First-principles data

Within DFT-HSE06, monoclinic IrSnP [P2_1/c, monoclinic] is found to have a calculated energy gap including spin-orbit interaction of 0.00 eV.
Within DFT-r2SCAN, trigonal AgPt2Te3 [P-3m1, trigonal] is found to have a calculated energy gap including spin-orbit interaction of 0.00 eV.